| Crystal | Symmetry | Case | Method | Result | measured |
|---|---|---|---|---|---|
| Zr3NbC4 | R-3m | S substituting for C (next to 6 Zr), 1 in 16 | r²SCAN | lattice constant a 3.314 Å; lattice constant c 32.45 Å; mean distance from the doped site to its 6 nearest neighbours 2.494 Å; change in volume per atom 2.258 % | - |
| In2GaAlP4 | I-4 | - | GGA-PBEsol | lattice constant a 5.669 Å; lattice constant c 11.27 Å | - |
| Co3NiSi8 | Pmmm | Zn_Co (site 2 of 2), 1 in 6 | DFT-LDA | lattice constant a 3.790 Å; lattice constant b 5.331 Å; lattice constant c 7.546 Å; mean distance from the doped site to its 8 nearest neighbours 2.422 Å; change in volume per atom 2.648 % | - |
| AlBN2 | Cm | Hg substituting for Al (site 2 of 3), 1 in 9 | PBE+D3(BJ) | lattice constant a 9.422 Å; lattice constant b 2.791 Å; lattice constant c 8.286 Å; mean distance from the doped site to its 4 nearest neighbours 2.172 Å; change in volume per atom 2.299 % | - |
| SnSi4C5 | R3m | - | GGA-PBEsol | lattice constant a 3.179 Å; lattice constant c 39.20 Å | - |
| yttrium monoaluminate | R-3c | - | GGA-PBEsol | lattice constant a 5.256 Å; lattice constant c 12.60 Å; density 5.418 g/cm³; mean distance to the nearest neighbour 1.956 Å; shortest distance between two atoms 1.888 Å | YAlO3 (orthorhombic perovskite, Pnma): density 5.35 g/cm³ |
| MoWS4 | P-6m2 | under -1% of biaxial strain in the (0001) plane | rev-vdW-DF2 | lattice constant a 3.119 Å; lattice constant c 12.45 Å | - |
| GeSi7 | Cm | Al_Si (site 4 of 7), 2.38% Al | r²SCAN | lattice constant a 12.84 Å; lattice constant b 3.874 Å; lattice constant c 6.713 Å; mean distance from the doped site to its 4 nearest neighbours 2.432 Å; change in volume per atom 0.556 % | - |
| Mg2GeSiN4 | Pc | - | r²SCAN | lattice constant a 5.077 Å; lattice constant b 6.531 Å; lattice constant c 5.376 Å | - |
| alpha-sodium metaaluminate | - | under +1.2% of biaxial strain in the (0001) plane (on the ordered crystal's own axes) | GGA-PBE | lattice constant a 2.935 Å; lattice constant c 16.04 Å | NaAlO2 (α-NaFeO2 type, R-3m): a = 2.868, c = 15.88 Å (high-pressure form, synthesised at 110 kbar and 900 C) |
| RuAl2 | I4/mmm | under -0.5% of biaxial strain in the (001) plane | GGA-PBEsol | lattice constant a 3.111 Å; lattice constant c 8.463 Å | - |
| WMoS2Se2 | Pm | Ta substituting for Mo (site 2 of 2), 1 in 4 | PBE+D3(BJ) | lattice constant a 5.598 Å; lattice constant b 3.237 Å; lattice constant c 12.36 Å; mean distance from the doped site to its 6 nearest neighbours 2.496 Å; change in volume per atom 0.409 % | - |
| Na6PBi | P-6m2 | - | GGA-PBEsol | lattice constant a 5.189 Å; lattice constant c 9.214 Å | - |
| Sn2SbCl | R-3m | S_Cl, 1 in 7 | GGA-PBE | lattice constant a 4.461 Å; lattice constant c 20.99 Å; mean distance from the doped site to its 6 nearest neighbours 2.975 Å; change in volume per atom -2.363 % | - |
| Al5As4Sb | R3m | - | GGA-PBEsol | lattice constant a 4.085 Å; lattice constant c 50.11 Å; density 3.828 g/cm³; mean distance to the nearest neighbour 2.477 Å; shortest distance between two atoms 2.458 Å | - |
| cupric sulfide | Cmcm | P_S (5-fold site), 5.56% P | DFT-LDA | lattice constant a 3.644 Å; lattice constant b 6.503 Å; lattice constant c 15.87 Å; mean distance from the doped site to its 5 nearest neighbours 2.181 Å; change in volume per atom 0.091 % | - |
| CaCu5-type lanthanum pentanickel | - | Mn_Ni (8-fold site), 1 in 30 | GGA-PBEsol | lattice constant a 4.929 Å; lattice constant c 3.927 Å; mean distance from the doped site to its 8 nearest neighbours 2.434 Å; change in volume per atom 0.536 % | - |
| Ga4SeS3 | P3m1 | - | PBE+D3(BJ) | lattice constant a 3.652 Å; lattice constant c 15.67 Å | - |
| A15 V3Al | - | Ga_Al, 12.5% Ga | GGA-PBEsol | lattice constant a 4.762 Å; mean distance from the doped site to its 12 nearest neighbours 2.663 Å; change in volume per atom -0.171 % | - |
| HfTiS4 | Pc | P_S (site 4 of 4), 1 in 16 | r²SCAN | lattice constant a 6.037 Å; lattice constant b 6.149 Å; lattice constant c 6.270 Å; mean distance from the doped site to its 3 nearest neighbours 2.525 Å; change in volume per atom 0.303 % | - |
| chromium monosilicide | P213 | - | GGA-PBE | lattice constant a 4.593 Å; density 5.490 g/cm³; mean distance to the nearest neighbour 2.310 Å; shortest distance between two atoms 2.310 Å | a = 4.629 Å (B20 (FeSi type), X-ray diffraction), density 5.43 g/cm³ (pycnometry) |
| Tl2VCS | P-6m2 | - | GGA-PBEsol | lattice constant a 3.466 Å; lattice constant c 9.319 Å | - |
| TaMoN2 | P3m1 | - | GGA-PBEsol | lattice constant a 3.074 Å; lattice constant c 6.014 Å; density 10.29 g/cm³; mean distance to the nearest neighbour 1.958 Å; shortest distance between two atoms 1.950 Å | - |
| rock-salt tin monotelluride | - | - | GGA-PBEsol | lattice constant a 6.279 Å; density 6.607 g/cm³; mean distance to the nearest neighbour 3.140 Å; mean distance from Sn to its 6 nearest neighbours 3.140 Å | a = 6.313 Å (fcc, 298 K), density 6.5 g/cm³ |